Task: estimate the DFT-r2SCAN result for Y3Sc4Zr3Rh6B14 [P6/mmm].
Answer: net moment 0.0 μB per atom